Computed values

| Crystal | Case | Theory | Remark | Result |
|---|---|---|---|---|
| Cl-terminated ($\bar{1}$11) surface of monoclinic HfO$_2$ with 9.2 Cl atoms per nm² | reaction Hf(dmae)* + 3 Cl* → Hf vacancy + HfCl3(dmae)(g) (dmae = 2-dimethylaminoethoxide) at a top Hf atom (originally bonded to 4 O and 3 Cl), 1.31 nm² cell | rev-vdW-DF2//r2SCAN+rVV10 | not checked against measurements; includes the strain of a crowded layer; may include a rearrangement of the surface | desorption energy of the etch product 1.72 eV |
| adsorbate-free Ir(111) | surface Ir atom (bonded to 9 Ir, and to 2 C of the adsorbate; 0.1 Å above the adsorbate-free surface's top heavy atom; one of 2 alike) beside intact adsorbed aniline, coverage 0.98 per nm² | r2SCAN ΔSCF on r2SCAN+rVV10 geometries | its lab check passed, but had no case like this | core-level Ir 4f7/2 binding energy (from the Fermi level, calibrated to one measured line) 60.65 eV; core-level Ir 4f7/2 binding-energy shift (relative to the substrate's own line) -0.16 eV; initial-state part of the Ir 4f7/2 shift (relative to the substrate's own line) -0.36 eV; final-state (screening) part of the Ir 4f7/2 shift (relative to the substrate's own line) 0.20 eV |
| Y$_3$Al$_5$O$_{12}$ garnet | W-for-Y substitution | HSE06 hybrid DFT | - | emission width at 300 K (electron capture at charge +2) 0.78 eV |
| first transition state in the aqueous cleavage of the Si-Si bond of SiF-Si across the dimer of a nine-atom cage cut from Si(100) and capped with H (a cluster model of silicon) by OH⁻ | 3 further explicit waters, etchant at 1 mol/L, associative path; at this point: Si-O forms and H transfer | B3LYP-D4/C-PCM | - | Si-Si distance (bond to the leaving group) 2.364 Å; magnitude of the imaginary frequency 834 cm-1; Si-O distance (forming bond) 2.929 Å; angle between the forming bond and the bond to the leaving group 72 degrees |
| a-InGaZnO$_4$ model prepared by cooling at 3 K/ps | O atom (bonded to 1 In, 1 Ga and 2 Zn; 2.73 Å from the defect) at an O vacancy holding two H (charge 0; as two H on metals; the missing O was bonded to 3 In and 1 Zn; nearest metals Zn at 1.9 Å, In at 2.2 Å, In at 2.2 Å, In at 2.3 Å and Ga at 3.1 Å) | HSE06 on r2SCAN geometries | such values missed their lab check; a learned potential made the glass | quadrupole coupling C_Q of ¹⁷O -3.13 MHz |
| silanol-terminated SiO$_2$ (α-cristobalite, (101) face) with 4.9 single ≡Si–OH sites per nm² | O atom (in a molecule with no bond to the surface; bonded to C and Si; accepting an H bond from O; one of 3 alike) of intact adsorbed SiPh(OMe)3, coverage 0.61 per nm² | r2SCAN+rVV10 | - | bond length O-C 1.44 Å; bond length O-Si 1.64 Å; hydrogen-bond length from H to its acceptor (accepted from O) 1.78 Å; height above the adsorbate-free surface's top heavy atom 1.4 Å |
| a free-standing (001) film of 6 cation layers cut from tetragonal (P42/nmc) Hf0.5Zr0.5O2 | indexed on a 3.6 × 3.6 × 5.2 Å cell, Hf and Zr in alternate planes, with 1 HF taken up on each face per 26 Å² cell | r2SCAN+rVV10 | not checked against measurements; the film left that phase as it relaxed, and what it became depends on the search | effective coordination number in cation layer 1 (counted from the surface, mean of both faces) 6.2; effective coordination number in cation layer 2 (counted from the surface, mean of both faces) 6.6; effective coordination number in cation layer 3 (counted from the surface, mean of both faces) 6.7 |
| the reaction TiBr2* + H* → TiBr* + HBr* on Si-terminated TiSi(210) (axes b < c < a) | - | rev-vdW-DF2 | this method puts whole depositions too far uphill | reaction energy (each species adsorbed separately) 2.33 eV |
| CH$_3$NC(CH$_3$)NCH$_2$ on Al/Rh-terminated RhAl(110) | - | rev-vdW-DF2 | - | zero-point energy change on adsorption 0.06 eV; net Bader charge on the adsorbate -1.01 e; work function change on adsorption (one adsorbate per 1.01 nm²) -1.26 eV; highest harmonic wavenumber of the adsorbate 3067 cm-1 |
| reaction NH$_2$* + O* → NH* + OH* on the Al/Ni-terminated NiAl(110) surface | - | r2SCAN+rVV10//rev-vdW-DF2 | not checked against measurements | reaction energy (each species adsorbed separately) 0.13 eV |
| B19 WIr | averaged over orientations, single crystal with fully diffuse surfaces | PBEsol + a Boltzmann size-effect model | not checked against measurements; its bulk resistivity comes from a calculation that missed its lab check | thin-film resistivity at 295 K (5 nm thick) 17.9 μΩ cm; thin-film resistivity at 295 K (10 nm thick) 14.0 μΩ cm; thin-film resistivity at 295 K (20 nm thick) 12.0 μΩ cm; thin-film resistivity at 295 K (50 nm thick) 10.8 μΩ cm |
| Cl/Mo(100) with 1.3 Cl atoms nm⁻² adsorbed on the originally clean surface | 0.79 nm² cell | r2SCAN+rVV10 | a rebuilt layer, which a real surface needn't reach; r2SCAN+rVV10's magnetism here may be an artefact | mean Bader charge before the modification (surface Mo bonded to 1 Cl of the added atoms) -0.10 e; mean Bader charge after the modification (surface Mo bonded to 1 Cl of the added atoms) 0.20 e; mean length of the intact back bonds to Mo before the modification (surface Mo bonded to 1 Cl of the added atoms) 2.692 Å; mean length of the intact back bonds to Mo after the modification (surface Mo bonded to 1 Cl of the added atoms) 2.729 Å |